* F⁻-assisted Si–Ge bond oxidation by H₂O₂ in water for the Si(GeH₃)₃-GeH₃ cluster model of SiGe, 3 additional explicit water molecules, 1 M preassociated etchant, stepwise oxidation: ωB97M-V/C-PCM//B3LYP-D4 (remark: this method missed its lab check; ωB97M-V's barriers for Ge and SiGe are far above those from measured etch rates) effective activation Gibbs energy at 25 °C (maximum rise above the lowest preceding minimum, reactants included) 103.3 kJ/mol, common logarithm of the transition-state theory (TST) rate per bond per second with 1 molar pre-associated etchant at 25 °C -5.3
* amorphous 2:1:1 indium-gallium-zinc oxide, O atom (bonded to 1 In and 2 Ga; 3.14 Å from the defect) at an O vacancy (charge 0; the missing O was bonded to 1 In and 2 Ga; nearest metals Ga at 1.1 Å, Ga at 1.7 Å, In at 2.6 Å, In at 3.0 Å and Zn at 3.3 Å): LAK on r2SCAN geometries (remark: such values missed their lab check; a learned potential made the glass) ¹⁷O C_Q -3.65 MHz
* beta-gallium sesquioxide, pair made of an oxygen vacancy and a calcium dopant on a gallium site, with the O site 3-coordinated by Ga (⟨d⟩ = 1.91 Å) and the Ga site 6-coordinated by O (⟨d⟩ = 2.00 Å), net spin moment 1 μ_B at q = +2, 0 μ_B at q = +1, q = +2 metastable: HISS (remark: this method missed its lab check) (+2/+1) defect level above the top of the valence band 0.85 eV, (+2/+1) defect level below the bottom of the conduction band 4.54 eV
* SiHCH₃(ads) → CH₃(ads) + SiH(ads) on Mo/Si-terminated t-MoSi₂(110): RPBE//rev-vdW-DF2 E_a from the adsorbed reactant 1.15 eV
* (100)-oriented Si₀.₅Ge₀.₅ with a 2×1 surface whose dimer atoms each carry one Cl, etch step (*Ge)(*Si)GeCl2 + HCl(g) → (*Ge)GeCl3 + *SiH (HCl breaking the Ge-Si back bond; once the site has reacted with 1 Cl2), Ge site (starting bonds Cl 2.18, Cl 2.27, Si 2.44, Ge 2.52 Å) whose 2.44 Å bond is broken, cell area 1.22 nm²: r2SCAN+rVV10 (remark: includes the strain of a crowded layer; one random arrangement of the alloy) length of the new germanium–chlorine bond in the reaction product 2.21 Å, length of the new silicon–hydrogen bond in the reaction product 1.49 Å
* surface step cod* → cyclo[CH₂CH₂CHCHCH₂CHCHCH]* + H* on Pt(111), cod: 1,5-cyclooctadiene: rev-vdW-DF2 carbon-hydrogen distance in the activated complex (bond being broken) 1.53 Å, imaginary frequency of the transition state (magnitude, rigid slab) 484 cm^-1, q_ads(TS), net Bader charge 0.28 e, zero-point energy contribution to the forward activation barrier -0.17 eV
* Zn interstitial near the interface of noncrystalline SiO₂ on noncrystalline InGaZnO₄ (model 2), 0.7 Å into the amorphous SiO2 from interface 1, bonded to 4 O at charge +2, bonded to 4 O at charge 0, Fermi level at the VBM of amorphous InGaZnO4, against hcp Zn: DFT-r2SCAN (remark: one site in one model; not checked against measurements) defect formation energy in charge state +1 -1.46 eV
* fluorine substituting for oxygen in amorphous indium zinc oxide with In:Zn = 1:1, E_F at the CBM, chemical potentials referenced to ½F₂ and ½O₂: DFT-HSE06 (remark: a learned potential made the glass; not checked against measurements; some sites trap no further electrons) SD of E_form over sites (charge state +1) 0.30 eV
* the second transition state in the aqueous cleavage of the Si-N bond of SiF2-NH in the ring SiF2NH(SiH2NH)3 (a cluster model of silicon nitride) by F⁻, 3 further explicit waters, etchant at 1 mol/L, associative path; at this point: H transfer: B3LYP-D4/C-PCM length of the Si–N bond to the leaving group 1.733 Å, magnitude of the imaginary vibrational frequency 390 cm^-1
* 4H-carborundum (space group No. 186), pair made of a carbon self-interstitial and a vanadium dopant on a silicon site, 4H polytype, charge +1, spin 1, on the quasi-cubic site of Si, about C3v symmetry, nucleus: V with 5 C at 1.75 to 2.24 Å and 3 Si at 2.58 Å, part of the defect and with the most spin: DD-PBE0 on HSE06 geometries (remark: not checked against measurements; the ground state is unsure) ⁵¹V nuclear quadrupole coupling constant (NQCC) 7.92 MHz
* restructured form of amorphous HfO₂ with F, recoil ejection of F from the surface, outermost F atom with 1 F-Hf bond to the surface, 7.929 eV recoil along the outward surface normal, 1.19 nm² cell, 0 K, single trajectory: r2SCAN molecular dynamics (remark: the fragment may still share charge with the slab where its flight was stopped; a learned potential made the glass) peak restoring force on F 3.95 eV/Å, upward shift of the fluorine atom where the force is largest 0.45 Å, zenith angle of the direction of travel as the ejected F clears the surface 2 °, lateral kinetic energy of the F atom as it clears the surface 0.00 eV, slab kinetic energy as the F atom clears the surface 0.15 eV, largest slab-atom displacement at the moment the ejected F comes clear 0.17 Å
* SiO₂ on the (110) surface of Si₀.₇₅Ge₀.₂₅ constrained in plane to the silicon lattice, O atom (bonded to 1 B at 1.36 Å and 1 Si at 1.62 Å with an angle of 130°; bonded to the added B; 5.2 Å into the amorphous SiO2 from the interface) at a Si dangling bond (backed by three O) with B in place of the Si (charge 0; 4.1 Å into the amorphous SiO2 from the interface) in a stack: PBEsol ΔSCF on HSE06 geometries (remark: atoms' shifts narrowly missed their lab check; one small model of the interface) core-level shift (CLS) of O 1s from its mean binding energy inside the pristine (defect-free) amorphous SiO₂ 0.12 eV, O 1s binding energy shift due to initial-state effects, relative to the line averaged over the interior of the amorphous SiO₂ before the defect is introduced 0.06 eV, O 1s final-state shift, referenced to the mean peak position in the interior of the pristine amorphous SiO₂ 0.06 eV
* a-InGaO (In:Ga = 1:2), O atom (bonded to 3 Ga; 2.89 Å from the defect) at an O vacancy holding one H (charge -1; as H on metal; the missing O was bonded to 2 In and 2 Ga; nearest metals In at 1.8 Å, Ga at 2.0 Å, In at 2.1 Å, Ga at 2.5 Å and Ga at 3.7 Å): HSE06 on r2SCAN geometries (remark: such values missed their lab check; a learned potential made the glass; metals trap two of the electrons, and in HSE06 such forms are almost never as stable as charge +1) ¹⁷O C_Q 5.33 MHz
* hexagonal lanthanum sesquioxide (space group No. 164), pair made of an oxygen vacancy and a hafnium dopant on a lanthanum site, most stable geometry for each charge state: DD-r2SCAN (remark: not checked against measurements) minimum principal component of the elastic dipole tensor, charge state +1, Fermi level at the valence band maximum (positive for expansion) -7.0 eV, intermediate principal double-force moment of the defect (elastic dipole, positive = expansive), charge +1, Fermi level at the top of the valence band -4.9 eV, largest principal value of the elastic dipole tensor in charge state +1 with the Fermi level at the VBM (positive for lattice expansion) 0.2 eV
* amorphous 3:1:1 indium-gallium-zinc oxide, O atom (bonded to 2 In, 1 Ga and 1 Zn; to 2 In and 1 Ga without the defect; 3.63 Å from the defect) at interstitial H (charge -1; as a hydroxyl; nearest metals Zn at 2.4 Å, Zn at 2.7 Å, In at 2.7 Å, In at 2.9 Å and In at 2.9 Å): LAK on r2SCAN geometries (remark: such values missed their lab check; a learned potential made the glass; metals trap two of the electrons, and in HSE06 such forms are almost never as stable as charge +1; includes a lasting rearrangement of the glass) ¹⁷O C_Q 1.75 MHz
* Ni2Si (space group Pnma), K migration by the vacancy mechanism, on Ni's site, paired with a vacancy of Ni, axes b < a < c: optB86b-vdW on r2SCAN geometries (remark: the same calculation in r2SCAN missed its lab check; an upper bound) Q at fixed vacancy concentration 1.02 eV
* a-InGaO (In:Ga = 1:1), Ga atom (bonded to 4 O; 3.65 Å from the defect) at two interstitial H from a split H2 (charge 0; as one H on metal and a hydroxyl; the metals nearest to either H are In at 1.8 Å, Ga at 2.3 Å, In at 2.7 Å, In at 2.7 Å and In at 2.8 Å): LAK on r2SCAN geometries (remark: such values missed their lab check; a learned potential made the glass) C_Q(⁷¹Ga) -17.5 MHz
* N interstitial near the amorphous Al₂O₃/amorphous InGa₃Zn₂O₈ interface, 0.7 Å into the amorphous InGa3Zn2O8 from interface 2, bonded to 1 In + 2 O at charge +3, bonded to 1 Ga + 1 O + 2 Zn at charge -1: HISS (remark: one site in one model; one charge is only metastable; the glass itself may hold the carrier; the same calculation in HSE06 missed its lab check) 0/-1 CTL referenced to the VBM of amorphous InGa₃Zn₂O₈ 3.84 eV
* W (space group Pm-3n), B trapped at a vacancy, the lowest of the inequivalent W sites, B next to 8 W: DFT-r2SCAN nearest B–W separation 2.33 Å, d(B–V_W) with the vacancy at the nearest ideal W site 0.93 Å
* amorphous In-Ga oxide (In:Ga = 3:1), O atom (bonded to 3 In and 1 Ga at 1.85 to 2.52 Å), defect-free, quenched sample 7: DFT-r2SCAN (remark: such values missed their lab check; a learned potential made the glass; the sign means little, as η is near 1) ¹⁷O C_Q 3.20 MHz, asymmetry parameter η of the electric field gradient tensor 0.90
* reaction H2* → 2 H* on Al-terminated γ-TiAl(110) precovered with 7.3 I per nm², in-plane cell area 1.37 nm²: harmonic transition-state theory on optB88-vdW//rev-vdW-DF2 (remark: the same calculation in rev-vdW-DF2 missed its lab check on clean surfaces' barriers; the surface itself rearranges; counts from the reactant's rearranged layer; the search may have missed a lower arrangement of the layer; may include a further rebuilding of the surface; the saddle is mainly another motion than the bond's breaking) base-10 logarithm of the reaction probability per incident gas molecule at 300 °C, if not blocked by the layer -9.0
* TiN(100) (clean surface), surface Ti atom (bonded to 5 N, and to Co of the adsorbate; level with the adsorbate-free surface's top heavy atom) beside the adsorbed product of the step CCTBA → CO* + C11H10Co2O5* (CCTBA dissociates at its Co-C bond), coverage = 0.86/nm2: r2SCAN ΔSCF on r2SCAN+rVV10 geometries (remark: its lab check passed, but had no case like this; the product may have lower forms) Ti 2p3/2 core-level shift with respect to the substrate line 0.29 eV, initial-state contribution to the substrate-referenced titanium 2p3/2 binding-energy shift 0.38 eV, final-state (screening) contribution to the Ti 2p3/2 binding energy shift from the substrate line -0.09 eV
* Aurivillius-phase strontium bismuth tantalum oxide (space group No. 36), cerium dopant on a strontium site, under the most favourable growth conditions for the dopant, Δμ_Ce = -6.67 eV and Δμ_Sr = -5.01 eV relative to the elemental phases: r2SCAN with HSE06 band edges (remark: not checked against measurements) defect formation energy at the valence band maximum (q = +2) -4.64 eV, defect formation energy at the valence band maximum (q = +1) -2.51 eV, formation energy with the Fermi level at midgap -0.87 eV
* the gas-phase ion-pair formation e⁻ + Ge(NHMe)(NEtMe) → Ge(NEtMe)⁻ + NHMe⁺ (rearranged) + e⁻: CCSD(T)//ωB97X-D3(BJ) (remark: not checked against measurements; a ground state's spin is unsure) thermochemical threshold E_th(0 K) 8.95 eV